First-principles data

| crystal | system | theory | remark | energy of the transition state less that on the clean surface, both relative to the gas [eV] |
|---|---|---|---|---|
| dissociation of adsorbed CH into C and H adatoms on Ir(111) with 9.7 preadsorbed O atoms per nm² | supercell area of 1.03 nm² | rev-vdW-DF2 | this method missed its lab check on clean surfaces' barriers; the barrier may be too high, as the path starts above the reactants' lowest state; the layer rearranges into a higher form than its reference, and a lower one may exist; the search may have missed a lower arrangement of the layer | 1.64 |
| the reaction CH3CH2I* → C2H5* + I* on Ru(0001) precovered with 0.6 cymene per nm² | 1.59 nm² cell, cymene: p-cymene | rev-vdW-DF2 | this method missed its lab check on clean surfaces' barriers; the clean surface's cell may differ in width | 0.40 |